Compound	Method	Remark	Result
Lu$_3$Si$_5$/Cd$_2$SeTe (001) contact	r2SCAN meta-GGA	-	energy per unit interface area -0.39 J/m^2
ZrO$_2$ with a PbTi overlayer	r2SCAN meta-GGA	a learned potential made the glass; this method failed a lab check: effective work function on HfO₂	Φ$_m$,eff 3.887 eV
rhombohedral MoS$_2$ (0001)/SrSb$_2$O$_6$ (11$\bar{2}$0) heterostructure	r²SCAN+rVV10 with HSE06 band edges	-	valence band offset of MoS$_2$ with respect to SrSb$_2$O$_6$ 3.23 eV; conduction band offset of MoS$_2$ with respect to SrSb$_2$O$_6$ -0.22 eV
amorphous Ge0.8Mg0.2O1.8 on 4H-SiC	r²SCAN with hybrid band edges	a learned potential made the glass	valence band offset (barrier for holes) 3.214 eV
CoAl on diamond(110)	r²SCAN with HSE06 band edges	this method failed its lab check	Schottky barrier to the conduction band 3.94 eV; Schottky barrier to the valence band 1.36 eV
ScIn3 on GaN(000-1)	r²SCAN with HSE06 band edges	this method failed its lab check	Schottky barrier to the conduction band 1.19 eV; Schottky barrier to the valence band 1.96 eV
Hf$_3$Si$_2$/In$_2$AsP (110) contact	r2SCAN meta-GGA	-	energy per unit interface area 0.52 J/m^2
PtS$_2$/Mo$_x$W$_{1-x}$Te$_2$ (x = 0.5) van der Waals heterostructure	r²SCAN+rVV10 with HSE06 band edges	-	conduction band offset of PtS$_2$ with respect to Mo$_{0.5}$W$_{0.5}$Te$_2$ -0.535 eV
Si$_2$N$_2$O (110)/Cr$_2$O$_3$ (01$\bar{1}$2) junction	r²SCAN+rVV10	-	ideal work of separation (W$_{sep}$) 3.03 J/m^2; shortest nearest-neighbor distance across the interface 1.68 Å; dipole-induced potential shift at the interface 0.83 eV
NiB (111)/GaP (110) junction	r²SCAN+rVV10	-	shortest nearest-neighbor distance across the interface 1.95 Å; dipole-induced potential shift at the interface 0.65 eV
LuMg (110)/Ca$_3$SiO (001) Schottky contact	r²SCAN+rVV10 with HSE06 band edges	this method failed a lab check: a barrier's change between two metals on one substrate	Schottky barrier to the conduction band 0.75 eV; Schottky barrier to the valence band -0.20 eV
WSe$_2$/GaSe van der Waals heterostructure	r²SCAN+rVV10 with HSE06 band edges	-	conduction band offset of WSe$_2$ with respect to GaSe -0.168 eV
IrGe (101)/BeO (10$\bar{1}$0) junction	r²SCAN+rVV10	this method failed a lab check: work of separation	ideal work of separation (W$_{sep}$) 0.66 J/m^2
Pd$_4$Se (100)/Ba$_3$V$_2$O$_8$ (01$\bar{1}$2) Schottky contact	r²SCAN+rVV10 with HSE06 band edges	this method failed a lab check: a barrier's change between two metals on one substrate	Schottky barrier to the conduction band 1.98 eV; Schottky barrier to the valence band 3.36 eV
LaP (100)/MgO (100) heterostructure	r²SCAN+rVV10 with HSE06 band edges	-	valence band offset of LaP with respect to MgO 3.23 eV; conduction band offset of LaP with respect to MgO -3.38 eV
ScGa$_3$/AlSb (001) contact	r2SCAN meta-GGA	-	energy per unit interface area 0.39 J/m^2
BaSrTi$_2$O$_6$ (100) [perovskite (110)]/Rb$_3$AuO (110) heterostructure	r²SCAN+rVV10 with HSE06 band edges	-	valence band offset of BaSrTi$_2$O$_6$ with respect to Rb$_3$AuO -2.62 eV; conduction band offset of BaSrTi$_2$O$_6$ with respect to Rb$_3$AuO -0.29 eV
WSi$_2$ (001)/Ag$_2$MoO$_4$ (110) junction	r²SCAN+rVV10	-	shortest nearest-neighbor distance across the interface 1.65 Å; dipole-induced potential shift at the interface -0.58 eV
NaTmS$_2$ (10$\bar{1}$4)/SrBi$_2$Ta$_2$O$_9$ (100) heterostructure	r²SCAN+rVV10 with HSE06 band edges	4f levels left out	valence band offset of NaTmS$_2$ with respect to SrBi$_2$Ta$_2$O$_9$ 1.46 eV; conduction band offset of NaTmS$_2$ with respect to SrBi$_2$Ta$_2$O$_9$ 0.89 eV
VNi$_2$/AlN (0001) contact	r²SCAN with HSE06 band edges	this method failed its lab check	Schottky barrier to the conduction band 3.19 eV; Schottky barrier to the valence band 2.42 eV
Tl$_2$BeF$_4$ (001)/orthorhombic CaSnO$_3$ (001) junction	r²SCAN+rVV10	-	ideal work of separation (W$_{sep}$) 0.82 J/m^2; shortest nearest-neighbor distance across the interface 2.21 Å; dipole-induced potential shift at the interface -0.82 eV
Cr (110) bonded to Ti-terminated 211 MAX-type Ti$_2$AlN (0001)	r²SCAN+rVV10	-	separation work 4.69 J/m^2; work of adhesion (capped at twice the metal surface energy) 4.69 J/m^2; contact angle 60 deg; interface distance d$_{int}$ 2.37 Å
CaMoO$_4$ (001)/triclinic HfZrO$_4$ (001) [baddeleyite (001)] heterostructure	r²SCAN+rVV10 with HSE06 band edges	-	valence band offset of CaMoO$_4$ with respect to HfZrO$_4$ -0.58 eV; conduction band offset of CaMoO$_4$ with respect to HfZrO$_4$ -1.13 eV
Pnma YCrO3(100) on Fm-3m K2S(110)	r²SCAN+rVV10 with HSE06 band edges	-	valence band offset of YCrO$_3$ with respect to K$_2$S -0.24 eV; conduction band offset of YCrO$_3$ with respect to K$_2$S 0.84 eV
HoAs (100)/TaVO$_5$ (100) junction	r²SCAN+rVV10	-	shortest nearest-neighbor distance across the interface 2.18 Å; dipole-induced potential shift at the interface -1.92 eV
Fm-3m VN(100) on Cm AlGa3N4(010) [wurtzite (11-20)]	r²SCAN+rVV10 with HSE06 band edges	this method failed a lab check: a barrier's change between two metals on one substrate	Schottky barrier to the conduction band 1.37 eV; Schottky barrier to the valence band 2.36 eV
Mo$_x$W$_{1-x}$Te$_2$ (x = 0.5)/MoSTe van der Waals heterostructure	HSE06 with r²SCAN's spin-orbit shift	-	computed band gap of MoSTe 1.490 eV; computed band gap of Mo$_{0.5}$W$_{0.5}$Te$_2$ 1.286 eV
4H-SiC/Si$_{0.5}$Zr$_{0.5}$O$_{1.71}$N$_{0.19}$ interface	r2SCAN meta-GGA	a learned potential made the glass	gate insulator density ρ$_{ins}$ 3.664 g cm⁻³; high-frequency dielectric constant of the insulator 3.333
Au (100)/BaWO$_4$ (001) Schottky contact	r²SCAN+rVV10 with HSE06 band edges	this method failed a lab check: a barrier's change between two metals on one substrate	Schottky barrier to the conduction band 2.54 eV; Schottky barrier to the valence band 3.67 eV
Mo$_2$GaC (0001)/Bi$_2$In$_4$S$_9$ (001) junction	r²SCAN+rVV10	-	shortest nearest-neighbor distance across the interface 2.35 Å; dipole-induced potential shift at the interface 2.39 eV
ZrO$_2$ with a largely disordered Zr$_3$Al overlayer, interfacial oxygen 7 nm⁻²	r2SCAN meta-GGA	a learned potential made the glass	work function of the separated electrode 3.561 eV
P4/nmm SnO(001) on Fm-3m MgS(100)	r²SCAN+rVV10 with HSE06 band edges	-	valence band offset of SnO with respect to MgS 1.16 eV; conduction band offset of SnO with respect to MgS -2.43 eV